Calculated properties

HSE06 hybrid DFT predicts that RbKLi2Se2 in P4mm (+3% biaxial strain in the (110) plane, other dimensions held) has a calculated smallest direct gap of 3.116 eV. LAK predicts that ordered Mg0.75Zn0.25O in P-6m2 (under an applied pressure of 6 GPa) has a calculated smallest direct gap of 3.589 eV.